Computed values

When SiH2I adsorbed on Si-terminated NbSi2(10-12) precovered with 7.8 CH3 per nm² (1.53 nm² cell) is calculated with rev-vdW-DF2 (remark: this method missed its lab check on clean surfaces; the surface itself rearranges; an adsorbed state may be short-lived; a bond is so stretched that an adsorbate may be little more than its pieces; may include a further rebuilding of the surface; the clean surface was searched harder than the layer), the change in adsorption energy relative to the clean surface (positive = weaker binding) is 1.04 eV.

We ran DFT (r2SCAN) on Zr-site V in amorphous Ru₅₀Zr₅₀ (sample mean, one value per site) (remark: not checked against measurements; a learned potential made the glass; only 1 site gave a value; sites were chosen for an easy hop of the host's atom) and found that its binding energy to a neighboring Zr vacancy (positive = attractive) is -0.25 eV and its E_m into a neighbouring V_Zr is 0.46 eV.

When an O atom (neighbours Ga at 1.93 Å (which has 4 O), Ga at 1.99 Å (4 O), In at 2.19 Å (5 O), In at 2.36 Å (6 O); 2.33 Å from the defect) at an O vacancy holding one H (charge +1; as H on metal; the missing O was bonded to 1 In and 2 Ga; nearest metals Ga at 1.9 Å, Ga at 2.1 Å, In at 2.2 Å, Ga at 3.6 Å and Ga at 3.6 Å) in amorphous oxide of In and Ga in the atomic ratio 1:5 is calculated with LAK on r2SCAN geometries (remark: such values missed their lab check; a learned potential made the glass), the ¹⁷O NMR quadrupolar coupling parameter C_Q is 3.21 MHz and the η (EFG) is 0.57.

When an As atom (bonded to 3 Ga at 2.43 to 2.44 Å and 1 Al at 2.44 Å; 2.8 Å from the defect's centre; 5.0 Å into the Al0.25Ga0.75As from the interface) at interstitial H (charge -1; 4.8 Å into the Al0.25Ga0.75As from the interface) in a stack of pseudomorphic Al₀.₂₅Ga₀.₇₅As/GaAs(001) is calculated with PBEsol ΔSCF on HSE06 geometries (remark: atoms' shifts narrowly missed their lab check; one small model of the interface; the alloy is an ordered stand-in), the defect-induced shift in the As 3d binding energy of the same atom is -0.37 eV, the As 3d chemical shift due to initial-state effects, relative to the same atom in the defect-free system is -0.37 eV and the final-state relaxation contribution to the As 3d BE shift vs. the same atom with no defect is 0.00 eV.

We ran HSE06 on r2SCAN geometries on an O atom (bonded to 2 In and 2 Ga; 2.43 Å from the defect) at interstitial H (charge +1; as a hydroxyl; nearest metals In at 2.5 Å, In at 2.6 Å, In at 2.8 Å, Ga at 2.8 Å and In at 3.1 Å) in amorphous oxide of In and Ga in the atomic ratio 2:1 (remark: such values missed their lab check; a learned potential made the glass) and found that its ¹⁷O NMR quadrupolar coupling parameter C_Q is -2.33 MHz.

When the reaction O-W(NtBu)2(NMe2)* + OH → O-W(NtBu)2(OH)* + NMe2 (ligand's substitution by a radical; following O-H* + W(NtBu)2(NMe2)2 → O-W(NtBu)2(NMe2)* + HNMe2; the grafted W is bonded to one O of the surface) on α-cristobalite SiO2(101) with 4.9 single silanols per nm² (1.63 nm² cell) is calculated with transition-state theory on rev-vdW-DF2//r2SCAN+rVV10 (remark: not checked against measurements; depends on whether the radical takes a hydrogen bond; the products lie above the transition state; the surface has already gained unpaired spins), the base-10 logarithm of the rate constant (s⁻¹) at 100 °C, with the adsorbed state as the initial state is 8.0, the base-10 logarithm of the rate constant (s⁻¹) at 200 °C, with the adsorbed state as the initial state is 9.2, the base-10 logarithm of the rate constant (s⁻¹) at 300 °C, with the adsorbed state as the initial state is 10.0 and the base-10 logarithm of the rate constant (s⁻¹) at 400 °C, with the adsorbed state as the initial state is 10.6.

When a Cu atom occupying a Zn lattice site neighboring a Si atom occupying a Zn lattice site in O1 Zn1 (charge +2, spin 1/2, about C1 symmetry, nucleus: Si with 4 O at 1.64 to 1.67 Å, part of the defect, 3.54 Å from the atom with the most spin) is calculated with hybrid DFT (HSE06) (remark: the isotropic part lacks core polarization), the ²⁹Si A-tensor principal component of least magnitude is 0.40 MHz, the middle principal silicon-29 HFC value by magnitude is 0.44 MHz and the silicon-29 hyperfine interaction along the principal axis of strongest coupling is -0.47 MHz.

We ran HSE06//r2SCAN+rVV10 on H-terminated Ge(111) (one H per top Ge atom) with 4.8 HCl per nm² adsorbed (1.25 nm² surface cell) (remark: a rebuilt layer, which a real surface needn't reach; r2SCAN+rVV10 missed its lab check on level shifts) and found that its valence band maximum of the slab's upper half relative to vacuum is -5.80 eV and its E_LUMO − E_vac for the upper half of the slab is -4.22 eV.